Computed values

rhombohedral sodium niobium oxide (NaNbO₃) (space group R3m), +3.6% biaxial strain parallel to (11-20), zero out-of-plane strain / DFT (PBE) / strain energy 23.47 meV atom⁻¹ / mean biaxial stress (tension positive) 7.254 GPa
monoclinic ordered Ge₀.₆₂₅Si₀.₃₇₅ (space group Cm), +3% uniaxial deformation along [100] / Tersoff (force field) / strain energy 9.288 meV atom⁻¹ / uniaxial stress σ (positive in tension) 4.559 GPa